Computed values

[r²SCAN+U] Rb7Mn2F11 (space group I4/mmm, No. 139): volume = 19.4 Å³ per atom
[r²SCAN+U] sodium ferrate(V) (space group I-42m, No. 121): volume = 14.6 Å³ per atom